Calculated properties

compound; case; method; remark; log10 of the net rate per site in s⁻¹ at 150 °C, for this reaction in the absence of competing ones; log10 of the net rate per site in s⁻¹ at 250 °C, for this reaction in the absence of competing ones; log10 of the net rate per site in s⁻¹ at 350 °C, for this reaction in the absence of competing ones
non-crystalline HfO2 with 6.7 surface OH groups per square nanometer; "reaction O-H* + HfCp(NMe2)3 → O-Hf(C5H5)(NMe2)2* + HNMe2 (HfCp(NMe2)3 = (cyclopentadienyl)tris(dimethylamido)hafnium) at a full inhibitor layer of trimethoxy(phenyl)silane (bound by SiPh(OMe)3 + H* → SiC8H11O2* + CH4O; 2.5 per nm²), less one molecule per cell,, surface cell area 1.19 nm², p = 10 Pa"; transition-state theory on optB88-vdW//r²SCAN+rVV10; "not checked against measurements; a surface atom is drawn up, over an unknown barrier; an unconfirmed saddle; one patch of a glass that a learned potential made; the reference layer relaxed to a lower form; the top may be a constrained point on the way into the layer; with estimated vibrations"; -5.1; -4.7; -4.6